formula	space group	case	theory	density of states at the Fermi level [states/(eV atom)]
Cu	Fm-3m	randomly placed Ni atoms on Cu sites, 5.8 per 100 lattice sites	GGA-PBEsol	0.32
Ir	Fm$\bar{3}$m	Ar randomly substituted for Ir, 2.9 for every 100 atomic sites of the perfect crystal	r2SCAN on PBEsol geometries	0.87
CuAl$_2$	I4/mcm	Rh randomly substituted for Cu, c = 11.9/100 per lattice site, or 36% relative to Cu sites only	GGA-PBEsol	0.40
W	Im$\bar{3}$m	Ni randomly substituted for W, 12.0 for every 100 atomic sites of the perfect crystal	LDA on PBEsol geometries	0.69